Calculated properties

Crystal  Space group  System  Theory  Remark  Result
hexagonal yttrium oxide sulfide  -  (11-20) slab, 5.6 Å slab  DFT-PBEsol  -  mean distance to the nearest neighbour 2.289 Å; distance between the film's outermost nuclei 3.992 Å; shortest distance between two atoms 2.129 Å
magnesium metasilicate  C2/m  (1 0 0) slab, 18.8 Å slab  DFT-PBE  -  mean distance to the nearest neighbour 1.716 Å; distance between the film's outermost nuclei 18.43 Å; shortest distance between two atoms 1.603 Å
lutetium trifluoride  P-3c1  (0001) slab, 10.3 Å slab  DFT-PBEsol  -  mean distance to the nearest neighbour 2.242 Å; distance between the film's outermost nuclei 9.088 Å; shortest distance between two atoms 2.191 Å
Zn5S3Se2  R3m  (11-20) surface, 5.9 Å film  DFT-PBE  -  mean distance to the nearest neighbour 2.335 Å; distance between the film's outermost nuclei 4.426 Å; shortest distance between two atoms 2.267 Å
RbScO2  P63/mmc  (11-20) slab, 8.2 Å slab  DFT-PBE  -  mean distance to the nearest neighbour 2.233 Å; distance between the film's outermost nuclei 8.385 Å; shortest distance between two atoms 1.988 Å
bismuth selenide iodide  Pnma  (0 1 0) slab, 8.4 Å slab  DFT-PBE  -  mean distance to the nearest neighbour 2.802 Å; distance between the film's outermost nuclei 7.122 Å; shortest distance between two atoms 2.665 Å
La2Ni2Ga3Al  Cmmm  (1 0 0) slab, 6.4 Å slab  DFT-PBE  -  mean distance to the nearest neighbour 2.596 Å; distance between the film's outermost nuclei 4.333 Å; shortest distance between two atoms 2.344 Å
TaNbSb2  Imm2  (010) surface, 7.5 Å film  DFT-PBE  -  mean distance to the nearest neighbour 2.780 Å; distance between the film's outermost nuclei 6.127 Å; shortest distance between two atoms 2.647 Å
C54-titanium disilicide  -  (0 1 0) slab, 10.3 Å slab  DFT-PBE  -  mean distance to the nearest neighbour 2.523 Å; distance between the film's outermost nuclei 9.354 Å; shortest distance between two atoms 2.497 Å
nickeline (NiAs)  P63/mmc  (10-10) surface, 6.3 Å film  DFT-PBE  -  mean distance to the nearest neighbour 2.385 Å; distance between the film's outermost nuclei 5.037 Å; shortest distance between two atoms 2.366 Å
TiMoCu2  Pmn21  (100) surface, 8.8 Å film  DFT-PBE  -  mean distance to the nearest neighbour 2.506 Å; distance between the film's outermost nuclei 7.413 Å; shortest distance between two atoms 2.424 Å
Mo2ReS5Se  Cm  2D sheet, 1L  PBE+D3(BJ)  -  mean distance to the nearest neighbour 2.405 Å; height between the outermost atoms 3.286 Å; lattice constant a 3.213 Å; lattice constant b 16.44 Å
NiZnSn2  P-3m1  (10-10) slab, 10.8 Å slab  DFT-PBEsol  -  mean distance to the nearest neighbour 2.526 Å; distance between the film's outermost nuclei 9.283 Å; shortest distance between two atoms 2.487 Å
hcp yttrium  P63/mmc  (10-11) slab, 10.9 Å slab  DFT-PBEsol  -  mean distance to the nearest neighbour 3.379 Å; distance between the film's outermost nuclei 8.309 Å; shortest distance between two atoms 3.342 Å
WMoN  I-4m2  (1 0 0) slab, 8.5 Å slab  DFT-r2SCAN  -  mean distance to the nearest neighbour 2.090 Å; distance between the film's outermost nuclei 6.861 Å; shortest distance between two atoms 2.017 Å
Fe2Co5  C2/m  (1 0 0) slab, 3.9 Å slab  DFT-PBE  -  mean distance to the nearest neighbour 2.387 Å; distance between the film's outermost nuclei 2.886 Å; shortest distance between two atoms 2.371 Å
CoNiSi4  C2/m  (1 0 0) slab, 18.7 Å slab  DFT-PBE  -  mean distance to the nearest neighbour 2.303 Å; distance between the film's outermost nuclei 16.91 Å; shortest distance between two atoms 2.267 Å
K2PbPCl  Cmmm  (100) surface, 9.8 Å film  DFT-r2SCAN  -  mean distance to the nearest neighbour 2.916 Å; distance between the film's outermost nuclei 7.213 Å; shortest distance between two atoms 2.591 Å
AgAu  P4/mmm  (101) surface, 11.7 Å film  DFT-PBEsol  -  mean distance to the nearest neighbour 2.854 Å; distance between the film's outermost nuclei 9.403 Å; shortest distance between two atoms 2.854 Å
MnP-type IrSi  Pnma  (001) surface, 9.4 Å film  DFT-PBEsol  -  mean distance to the nearest neighbour 2.384 Å; distance between the film's outermost nuclei 8.342 Å; shortest distance between two atoms 2.371 Å
CrAsS4  -  2D sheet  DFT-r2SCAN  not the ground state  mean distance to the nearest neighbour 2.213 Å; height between the outermost atoms 3.667 Å; lattice constant a 7.294 Å; lattice constant b 11.30 Å; mean distance from As to its 4 nearest neighbours 2.184 Å
orthorhombic lanthanum indium oxide  -  (1 0 0) slab, 8.9 Å slab  DFT-PBEsol  -  mean distance to the nearest neighbour 2.163 Å; distance between the film's outermost nuclei 7.663 Å; shortest distance between two atoms 2.074 Å
merenskyite (palladium ditelluride)  -  (10-10) slab, 14.2 Å slab  DFT-PBE  -  mean distance to the nearest neighbour 2.680 Å; distance between the film's outermost nuclei 12.89 Å; shortest distance between two atoms 2.671 Å
Y2ScGaN4  Cm  (0 1 0) slab, 8.1 Å slab  DFT-PBEsol  -  mean distance to the nearest neighbour 2.065 Å; distance between the film's outermost nuclei 6.596 Å; shortest distance between two atoms 1.856 Å